crystal & symmetry & case & functional & remark & result & experimental value \\
\hline
Pt5InAs & P4/mmm & - & r²SCAN & - & atomic volume 16 Å^3/atom & - \\
MgZn2O3 & #44 & - & r²SCAN & - & atomic volume 12 Å^3/atom & - \\
Rh4Ti3Al & #229 & - & GGA-PBEsol & - & atomic volume 14 Å^3/atom & - \\
D022 TaAl3 & #139 & - & r2SCAN+rVV10 & - & ΔHf -0.4 eV per atom & formation enthalpy = -0.247 eV/atom (298 K, Knudsen effusion mass spectrometry) \\
L21 NbFe2Al & - & - & PET-OMat-S (machine-learned potential) & - & ΔHf -0.4 eV per atom & - \\
Rb3MgNi2F9 & #194 & - & PBE+U & - & magnetic moment 0.3 μ_B/atom & - \\
Cu4In3AlO8 & #10 & - & GGA-PBEsol & - & Al-site bond length averaged over the 6 nearest neighbours 1.985 Å & - \\
Os6GeAs & #166 & - & GGA-PBEsol & - & atomic volume 14 Å^3/atom & - \\
BO2N & Pmm2 & - & GW (G0W0@PBE) & - & computed minimum direct band gap 3.178 eV & - \\
MoRe6Co & #187 & ε_biax = +3% in the (11-20) plane, all other strains zero & GGA-PBEsol & - & total energy per atom referenced to zero strain 60.28 meV per atom; direction-averaged in-plane stress σip (positive for tension) 21.17 GPa & - \\
Hf3MoTi2N6 & #12 & - & PET-OMAD-S (machine-learned potential) & - & Hill shear modulus 143.4 GPa; VRH-averaged elastic modulus E 366.0 GPa; isotropic Poisson ratio (VRH) 0.276; polycrystalline longitudinal sound velocity 6.586 km/s; transverse acoustic velocity vT in polycrystalline form 3.663 km/s; ΘD (elastic) 554.6 K & - \\
Li2AgAlN2 & #31 & at 3 GPa & GGA-PBE & - & conduction-band effective mass 0.31 m_0 & - \\
PbFI & - & sheet, +0.75% biaxial strain in its plane & r²SCAN & - & computed band gap Eg 2.7 eV & - \\
marcasite-type RuAs2 & #58 & ε_[010] = -0.75%, uniaxial & GGA-PBE & - & total energy per atom referenced to zero strain 1.007 meV per atom; stress along the uniaxial loading direction (positive for tension) -2.504 GPa & - \\
KTlI2 & #164 & - & GGA-PBE & - & C13 8.98 GPa; C33 20.47 GPa; C44 7.98 GPa; isotropic Poisson ratio (VRH) 0.306; polycrystalline longitudinal sound velocity 2.062 km/s; transverse acoustic velocity vT in polycrystalline form 1.091 km/s & - \\
Mn2FeNi9 & #65 & -1% (001) biaxial strain & GGA-PBEsol & - & longest center-to-vertex distance in the Ni coordination polyhedron 2.493 Å; strain component in the direction normal to (001) 1.083 % & - \\
Y11Mn4In9 & Cmmm & - & GGA-PBE & - & magnetic moment 0.4 μ_B/atom & - \\
IrCo2CuAl2 & #115 & - & GGA-PBEsol & - & D(E) averaged from about 0.4 eV below to about 0.4 eV above EF 0.988 states/eV per atom; spin polarization near the Fermi level -59.64 %; largest local spin magnetic moment μ_spin 1.650 Bohr magnetons & - \\
BaAl2ZrO6 & #155 & - & GGA-PBEsol & - & computed band gap Eg 3.1 eV & - \\
NbMoN2 & #174 & - & PET-OMat-S (machine-learned potential) & - & bulk modulus 296 GPa & - \\
AlBN2 & #38 & at 2 GPa & rev-vdW-DF2 & doubtful & conduction-band effective mass 0.67 m_0 & - \\
YSn3 & #225 & - & WC & - & D(E) averaged from about 0.2 eV below to about 0.2 eV above EF 0.709 states/eV per atom; ⟨vF⟩ 6.121 10⁵ m/s & - \\
Ta2NbGe6 & #21 & +1% (010) biaxial strain & GGA-PBEsol & - & longest center-to-vertex distance in the Ta coordination polyhedron 2.891 Å; strain component in the direction normal to (010) -0.489 % & - \\
RuWO5 & #107 & at 3 GPa & GGA-PBE & - & D(E) averaged from about 0.2 eV below to about 0.2 eV above EF 0.556 states/eV per atom; spin polarization near the Fermi level -15.79 %; largest local spin magnetic moment μ_spin 0.574 Bohr magnetons & - \\